First-principles data

Crystal & System & Functional & Remark & Result \\
\hline
MgO & manganese atom occupying a magnesium lattice site, μ_tot(q = +2) = 3 μB, μ_tot(q = +1) = 4 μB & HISS + one-dimensional multiphonon theory with HSE06 coupling & other routes probably dominate; such values missed their lab check badly, and real capture can be far faster & hole capture cross-section σp at 300 K via direct multiphonon emission, defect charge q = +1 before capture 1.3e-22 cm² \\
single Sn_Si substitutional defect in the first atomic layer of tetragonal MoSi2(110) with mixed Mo/Si termination & Sn moves off-site on relaxation & rev-vdW-DF2 & - & Sn height above the topmost atoms of the clean surface 1.21 Å; off-center displacement of Sn 1.21 Å; closest tin–silicon contact distance 2.87 Å; closest tin–molybdenum contact distance 2.99 Å; atoms-in-molecules (AIM) charge of tin 0.12 e; maximal displacement magnitude among host atoms 0.08 Å \\
amorphous oxide of In and Ga in the atomic ratio 1:1 & In atom (bonded to 6 O at 2.17 to 2.30 Å), quenched sample no. 8, free of defects & LAK on r²SCAN geometries & such values missed their lab check, which had only other elements; a learned potential made the glass & ¹¹⁵In NQCC (C_Q) -191 MHz \\
Ge(100)-(2×1) slab, one SH plus one H per dimer, every SH on the same row side & etch step (*Ge)2(*GeH)Ge(SH) + HF(g) + H2O(g) → (*Ge)2(*GeH)GeF + H2O(g) + H2S(g) (HF replacing SH, with H2O as the proton's relay), site Ge starting with bonds to S at 2.26 Å and to Ge at 2.45, 2.46, 2.50 Å, 1.28 nm² cell & rev-vdW-DF2//r²SCAN+rVV10 & r2SCAN+rVV10 missed its lab check on barriers & forward activation barrier starting from the adsorbed reactant 1.01 eV; transition state energy with respect to the separated reactants -0.02 eV; backward barrier from the adsorbed product state 0.06 eV; Ea,overall (largest rise from any state to a later one, incl. desorption) 1.25 eV \\